* Zn4Be3Si3O13 (P-43n): r²SCAN average volume per atom 11 A^3/atom
* AsSF (#19), (101)-oriented surface: r2SCAN+rVV10 ionization energy 6.3 eV
* BiAlHfO5 (#2), temperature: 300: Boltzmann equation in PET-MAD, on a structure that the potential relaxed and DFT didn't Tr(κ_L)/3 at 300 K (BTE, ML interatomic potential) 2.82 W/m-K, κ_ph at 300 K along the most thermally conductive direction, from the BTE using a machine learning potential (MLP) 3.34 W/m-K, κ_L along the lowest-κ direction at 300 K (MLIP, BTE) 2.42 W/m-K, MLIP-based Boltzmann-transport lattice thermal conductivity anisotropy (highest/lowest direction) at 300 K 1.38, isotropic average of κ_l at 300 K in the absence of isotopic disorder (MLFF-based Boltzmann transport calculation) 2.82 W/m-K, avg. phonon linewidth/frequency (300 K, BTE, ML potential) 2.90 %
* HfZr2O3 (#189): HSE06 calculated band gap 0.0 eV
* SnONH (#12): HSE06+D3 calculated band gap 3.3 eV
* MoO3 (I23), (100) surface: r²SCAN (remark: may be polar) surface energy per unit area 1.5 J m⁻²
* Sc5O7 (#12): phonons alone in r2SCAN, at 300 K r2SCAN electron mean free path at 300 K 7.0 nm
* Cu4AlSi (#38), pair: Al Si: a learned potential, in random cells that it relaxed and DFT didn't ordering energy from a machine-learning potential, with cells relaxed by the potential rather than by DFT 4 meV/atom
* Mg3VS4 (#139), (100)-oriented surface: r2SCAN+rVV10 ionization energy 4.2 eV
* PtGa2V2Te7 (P3m1): HSE06 calculated minimum direct energy gap 0.64 eV
* Sr3MgSi2O8 (tristrontium magnesium disilicate) (#15), temperature: 300: HSE06 κ_L along the highest-κ_L direction (BTE, HSE06, 300 K) 1.94 W/m-K, mean phonon thermal conductivity κ_ph at 300 K for isotopically pure material (Boltzmann transport, HSE06) 1.74 W/m-K, relative contribution of four-phonon processes to the scattering of heat-carrying modes at 300 K, from the Boltzmann transport equation with HSE06 18.2 %, phonon mean free path at 50% cumulative lattice thermal conductivity at 300 K (BTE, HSE06) 3.1 nm, a-axis lattice thermal conductivity at 300 K (BTE, HSE06) 1.87 W/m-K, lattice contribution to the thermal conductivity along b at 300 K (Boltzmann transport, HSE06 hybrid functional) 1.63 W/m-K
* AsTe2 (#164): r2SCAN+rVV10 average volume per atom 29 A^3/atom
* LaTiN2 (#62): PBEsol mass density 6.72 g/cm3, decomposition energy ΔE_d (compound minus competing phases) 30 meV/atom, electronic density of states at the Fermi level N(E_F) 0.39 per eV per atom
* KOsCl6 (#148): HSE06 calculated band gap 2.1 eV
* Ta3Mo4Re (#123), spin-orbit: if heavy: the Boltzmann equation for a metal (r2SCAN, scaled by Ziman's formula, with PBEsol's spin-orbit correction) r2SCAN Ziman electron-phonon resistivity at 77 K, SOC-corrected where applicable 0.68 micro-ohm cm
* Cu4Co3RhO8 (R-3m): r2SCAN+U bulk modulus K 194 GPa
* Na4Ga3Ge3O12Br sodalite: DD-r2SCANH with spin-orbit coupling E_g^dir − E_g (DD-r2SCANH) 0.00 eV
* HfSn2S4 (#62), (201)-oriented surface: r²SCAN surface energy per unit area 0.2 J m⁻²
* TlSe-type thallium monosulfide: r2SCAN+rVV10 modulus of rigidity (G) 15 GPa, modulus of elasticity 40 GPa
* Li2Zn2Mo2O9 (P-3c1), (10-14) surface: r²SCAN surface energy per unit area 0.6 J m⁻²
* h-BN (P63/mmc): r2SCAN+rVV10 ΔE_f -1.4 eV/atom [observed: formation enthalpy = -254 kJ/mol (hexagonal (graphite-like))]
* Sc2CuGa8 (#123), (112)-oriented surface: r²SCAN surface energy per unit area 0.9 J m⁻²
* ScHf2N3 (#71): PBEsol mass density 10.90 g/cm3, decomposition energy ΔE_d (compound minus competing phases) -4 meV/atom, electronic density of states at the Fermi level N(E_F) 0.25 per eV per atom
* ThIrH (P-6m2): r²SCAN average volume per atom 17 A^3/atom
* Rh3Sn2Ge (#189): r²SCAN modulus of rigidity (G) 68 GPa, modulus of elasticity 176 GPa
* Sc5TiB8O2 (#10), (11-3)-oriented surface: r²SCAN vacuum work function 3.4 eV
* GeIrSe (#14), (001)-oriented surface: r2SCAN+rVV10 surface energy per unit area 1.4 J m⁻²
* FeB-type zirconium monogermanide, (110)-oriented surface: r²SCAN vacuum work function 3.6 eV
* YAl3Ge3 (R-3): r2SCAN, with independent particles film extinction coefficient at 193 nm 2.57, 193 nm refractive index (RI) of the film 0.85, thickness giving an optical density (OD) of 3 at a wavelength of 193 nm 44 nm
* ordered TlGa0.5Al0.5Te2 (#121), temperature: 600, bands: hse06, carriers: electrons, doping: 19: strained cells' stresses (r2SCAN+rVV10) longitudinal modulus M passed to AMSET 52 GPa
* MgCd2Sb6 (#22), temperature: 600, bands: hse06, carriers: electrons, doping: 19: perturbation theory (r2SCAN) ε_inf specified in the AMSET settings 16.1
* (OF2)(SF6) (P21): r2SCAN+rVV10 average volume per atom 13 A^3/atom